First-principles data

- amorphous In-Ga-Zn oxide (In:Ga:Zn = 1:1:4), Zn atom (bonded to 4 O at 1.93 to 2.01 Å), defect-free, quenched sample 6: r2SCAN (remark: such values missed their lab check; a learned potential made the glass) ⁶⁷Zn NMR quadrupolar coupling parameter C_Q 15.2 MHz, EFG asymmetry parameter η 0.81
- CH3CH2I adsorbed at Rh(111) with 2.5 nm⁻² of pre-adsorbed Me-amd, 1.57 nm² cell, Me-amd: N,N'-dimethylacetamidinate: rev-vdW-DF2 (remark: this method missed its lab check on clean surfaces; the clean surface's cell may differ in width) coverage-induced change in adsorption energy from the clean surface (positive if weaker) 0.31 eV
- substitutional N on the O site near the interface of SiO2 on the polar faces of Al0.25Ga0.75N, 2.2 Å into the amorphous SiO2 from interface 1, the metal face, (0001), of Al0.25Ga0.75N against SiO2, at a site bonded to 2 Si, Fermi level at the VBM of Al0.25Ga0.75N, against N2 molecules and O2 molecules: HISS (remark: one site in one model; includes a wider rearrangement of the stack; not checked against measurements) formation energy (q = +2) 2.42 eV, formation energy (q = -1) 7.30 eV, formation energy (q = -2) 12.89 eV
- MoOCl3F + HF → MoOCl2F2 + HCl (gas-phase protonolysis): CCSD(T)//ωB97X-D3(BJ) (remark: the same calculation in ωB97M-V missed its lab check on transition metals' reaction enthalpies) ΔH_rxn at 298 K -10.6 kJ mol⁻¹
- silicon–hydrogen bond scission in SiH2(OH)-H on reaction with OH⁻ under aqueous conditions, 3 extra explicit H2O, [etchant] = 1 M, associative pathway: LC-ωPBE-D3(BJ)/SMD//B3LYP-D4 (remark: this method missed its lab check) Gibbs free energy barrier at 25 °C (largest rise from the reactants or any preceding minimum) 57.8 kJ mol⁻¹, base-10 logarithm of the per-bond Eyring rate in s⁻¹ at 25 °C and an etchant concentration of 1 mol L⁻¹ 2.7
- SnO2 glass, one Kr atom, energetically preferred site in one glass model, centered 2.69 Å from the nearest atom of the unperturbed network, closest approach Kr–O at 2.83 Å: rev-vdW-DF2 on r2SCAN+rVV10 geometries (remark: not checked against measurements; a learned potential made the glass) E_sol (vs. free gas, < 0 if bound) 0.49 eV
- β-Si3N4(0001) with 6.0 NH2 and 6.0 NH per nm², reaction N-SiH(NMe2)2* + NH2 → N-SiH(NMe2)(NMeCH2)* + NH3 (hydrogen abstraction by a radical; following N-H* + SiH(NMe2)3 → N-SiH(NMe2)2* + HNMe2; the grafted Si is bonded to one NH of the surface), 1.50 nm² cell: HSE06-D3(BJ)//r2SCAN+rVV10 with a ωB97M-V cluster correction (remark: not checked against measurements; a lower path may exist) transition-state energy above the adsorbed reactants 0.10 eV, ETS relative to the separated reactants 0.13 eV, reverse barrier height measured from the adsorbed product state 1.05 eV, overall barrier for reaction and desorption, taken as the largest uphill energy difference from any earlier to any later state 0.17 eV
- pristine (10-10) face of AlN, ordered monolayer of the phosphonic acid C11H25O3P (R-PO(OH)2 → RPO3H* + H*, R = undecyl, H* on a surface anion), areal density 2.59 nm⁻², 2-molecule supercell: r2SCAN+rVV10 on rev-vdW-DF2 geometries (remark: not checked against measurements; protons moved, so the layer isn't quite the equation's product) average reaction energy per adsorbate (uncoated surface and gas as reference, negative = favourable) -7.50 eV